Calculated properties

| Crystal | System | Theory | Remark | Result |
|---|---|---|---|---|
| amorphous HfO2 bearing 6.7 OH groups per square nanometer | C atom (bonded to 3 H and O) of intact adsorbed SiMe3(OMe), adsorbed at a surface density of 0.84 × 10¹⁴ per cm² | r2SCAN on r2SCAN+rVV10 geometries | one small patch, and a learned potential made the glass | ground-state Bader charge of C 0.42 e; net Bader charge of the core-ionized carbon atom, core-hole charge included -0.61 e; number of electrons gained by the adsorbate on core-hole formation from Bader analysis, which overestimates the charge transfer 0.11 |
| low quartz (silicon(IV) oxide) | aluminum–carbon complex (Al_Si–C_O), charge +1, atom: Al with 3 O at 1.67 to 1.93 Å and 1 C at 2.00 Å, part of the defect | r2SCAN ΔSCF | such values missed their lab check, which had only other elements | Al 2p core-level binding energy shift relative to substitutional Al on the Si site in charge state -1 2.73 eV; initial-state Al 2p binding-energy shift with respect to the Al_Si defect with charge -1 3.06 eV; final-state contribution to the Al 2p core-level shift relative to Al on the Si site in charge state -1 -0.33 eV |